Simulation summary

Within r2SCAN meta-GGA, YRh3C in Pm-3m is found to have a mass per unit volume of 9.51 g/cm^3, an energy above the lowest-energy combination of other phases of 8 meV atom⁻¹, a cohesive energy of 6.16 eV atom⁻¹ and a Fermi-level density of states of 0.09 per eV per atom.
The (010) surface plane of orthorhombic LaNiAg in No. 63 (nonmagnetic calculation) was studied in r2SCAN meta-GGA, where its work function equals 4.14 eV.
As4Se3 in Pnma was studied in r²SCAN+rVV10, where its volume per atom equals 28.3 Å³/atom.
Within r²SCAN+rVV10, cubic vanadium in No. 223 (nonmagnetic calculation) is found to have an enthalpy of formation of 0.04 eV atom⁻¹.
Within r²SCAN+U, orthorhombic Gd₃YV₄O₁₆ in No. 21 is found to have a bulk modulus K of 135 GPa.
Within r²SCAN+rVV10, orthorhombic SrIn₂Te₂Se₂ in No. 22 is found to have a total (electronic + ionic) dielectric constant ε0 for screening of a point charge of 14.5.
The (113) surface plane of orthorhombic Ca₂AuGa₅ in No. 38 was studied in RPBE, where its RPBE ΔE_ads(*H) equals -0.17 eV.
orthorhombic CuNbO₃ in No. 63 was studied in a search for surface states (r²SCAN) (remark: a learned potential puts a cut that couldn't be used 0.24 J/m² lower; the crystal distorts in a learned potential), where its calculated in-gap extent of unoccupied surface states below the bulk CBM equals 0.00 eV, its calculated energy by which filled surface states extend into the bandgap equals 0.00 eV and its calculated energy range of the band gap covered by surface states equals 0.00 eV.
monoclinic Ge₅Se₇ in No. 12 was studied in r²SCAN+rVV10, where its enthalpy of formation equals -0.17 eV atom⁻¹.
Within the study of a defect (r²SCAN, against HSE06's band edges), interstitial N in LaY3O6 in Ia-3 is found to have a formation energy of the defect with the Fermi level at mid-gap, under growth conditions that favour it of 4.74 eV and an interstitial formation energy at mid-gap (elemental reference) of 3.71 eV.
Within r²SCAN+rVV10, cubic HgIn₂O₄ in No. 227 is found to have a magnetic moment per atom of 0.00 Bohr magnetons per atom.
Within HSE06 hybrid DFT, triclinic C₆H₁₂O₈·H₂O in No. 2 is found to have a calculated minimum direct energy gap of 7.28 eV.